First-principles data

Zr3SSe5 (P3m1)
functional: optB88-vdW
theoretical smallest direct gap: 0.897 eV

InS2Se (P1)
functional: r2SCAN+D3(BJ)
highest phonon frequency at q = 0 for the cell used in the calculation: 364.5 cm^-1
mixing enthalpy with respect to P1 InSe3 and P1 InS3: -1.742 meV atom⁻¹

AlNY3 (Pm-3m)
functional: PET-OMat-S (machine-learned potential)
volume per atom: 21.8 Å3/atom

AsCa2Cs2P (P4mm)
functional: mBEEF
volume per atom: 37.1 Å3/atom

Al2SSe2 (Cm)
functional: r2SCAN+D3(BJ)
mass per unit volume: 3.738 g cm⁻³
average nearest-neighbor distance: 2.354 angstrom
unit-cell edge length a: 19.18 angstrom
cell length b: 3.715 angstrom
lattice constant c: 6.084 angstrom
conventional unit-cell parameter β: 90.69 °

Al3Co4Ge (P4/mmm), biaxial ε_∥ = -2%, (001) plane
functional: DFT (LDA)
net magnetic moment μ: 0.09 Bohr magnetons per atom

AgO4VZn (I-4), +1.6% equibiaxial strain in (100), other strain components zero
functional: DFT (LDA)
elastic strain energy: 3.613 meV atom⁻¹
⟨σ_∥⟩ (tension positive): 2.447 GPa

C6Si4TaTi (P3m1), +2.4% equibiaxial strain in (10-10), other strain components zero
functional: DFT (LDA)
remark: doubtful: the average over energy may be far from the value at the Fermi level itself, and can even change the other way
density of states N(E) averaged over approximately E_F ± 0.4 eV: 0.191 states/eV per atom

NbPt (P4/mmm)
functional: DFT-HSE06
bulk modulus B_0: 256 GPa

RuB (ruthenium monoboride) (I41md)
functional: RPA@r2SCAN
energy relative to the P-6m2 phase: 78.52 meV atom⁻¹

AgPdScY (Amm2)
functional: r2SCAN+SOC
density of states N(E) averaged over approximately E_F ± 0.2 eV: 0.642 states/eV per atom
mean Fermi velocity ⟨v_F⟩: 3.963 10⁵ m/s

Ga4O7Sr (C2/c), uniaxial [010] strain of -0.75%
functional: SCAN0
theoretical smallest direct gap: 5.394 eV

Cs4Au2BiSb (Amm2)
functional: DFT-PBEsol
aggregate shear-wave velocity V_S: 0.857 km s⁻¹
Debye temperature derived from elastic moduli: 82.96 K

AgInPbS3 (Cm)
functional: DFT-r2SCAN
remark: doubtful
conduction-band effective mass: 0.58 m₀

GeSe6SiSn2 (P21)
functional: mTASK
direction-averaged hole mass m_h (harmonic mean): 0.678 m₀

Ti3SO5 (P31m)
functional: HSE06+D3
unit-cell edge length a: 5.248 angstrom
lattice constant c: 5.307 angstrom
mass per unit volume: 3.354 g cm⁻³
average nearest-neighbor distance: 2.001 angstrom

MgNOSc (Pmma)
functional: DFT-PBEsol
conduction-band effective mass: 0.71 m₀

Lu2Se3 (C2/c)
functional: DFT-r2SCAN
energy relative to the R-3c phase: -4.31 meV atom⁻¹

CaLaNbO6Zn (P1)
functional: DFT-PBEsol
Debye temperature derived from elastic moduli: 435.6 K

S4SnW (R3m)
functional: HSE06+D3(BJ)
conduction-band effective mass: 0.78 m₀

Al3P2As (C222)
functional: PET-OMat-S (machine-learned potential)
Debye temperature derived from elastic moduli: 474.1 K

B2Ga2InP5 (R3m)
functional: vdW-DF-cx
remark: doubtful: it includes the strain energy of another functional's geometry
formation energy: -0.06 eV atom⁻¹

SnGe5 (Imm2)
functional: DFT-r2SCAN
unit-cell edge length a: 4.117 angstrom
cell length b: 12.36 angstrom
lattice constant c: 5.835 angstrom
mass per unit volume: 5.392 g cm⁻³
average nearest-neighbor distance: 2.486 angstrom

AgBSeS (Cc)
functional: PBEsol0
mixing enthalpy with respect to C2/c AgBS2 and C2/c AgBSe2: -0.101 meV atom⁻¹

ordered RhGa0.25Al0.75 (P4/mmm)
functional: MS1
density of states N(E) averaged over approximately E_F ± 0.2 eV: 0.279 states/eV per atom

NiPdSn4 (P4/mmm)
functional: DFT-HSE06
theoretical energy gap: 0.00 eV

Ba2MgCdZn2Se6 (C2/m)
functional: DFT (LDA)
remark: doubtful
direction-averaged hole mass m_h (harmonic mean): 0.431 m₀

AlB2-type zirconium diboride, +1% equibiaxial strain in (10-10), other strain components zero
functional: DFT-r2SCAN
remark: without LO-TO splitting
highest Γ-point phonon frequency: 768 cm^-1

Ag3NbS3Se (R3m)
functional: r2SCAN+SOC
volume per atom: 28.1 Å3/atom

ordered Mg0.25Zn0.75O (I-42m), uniaxial [100] strain of -0.5%
functional: PBEsol on HSE06 bands with spin–orbit coupling
electron mobility averaged over all directions at room temperature: 214.9 cm²/Vs
electron mobility along the stress direction at room temperature: 216.5 cm²/Vs
μ_n (⊥ stress, avg., 300 K): 214.1 cm²/Vs

Ta2Nb2Mn (Fmmm)
functional: DFT-r2SCAN
unit-cell edge length a: 4.482 angstrom
cell length b: 4.487 angstrom
lattice constant c: 16.33 angstrom
mass per unit volume: 12.19 g cm⁻³
average nearest-neighbor distance: 2.730 angstrom
mean nearest-neighbour (NN) distance of manganese for a coordination number of 8: 2.692 angstrom

Cu2Si (Fm-3m)
functional: DFT-r2SCAN
unit-cell edge length a: 5.480 angstrom
mass per unit volume: 6.263 g cm⁻³
average nearest-neighbor distance: 2.373 angstrom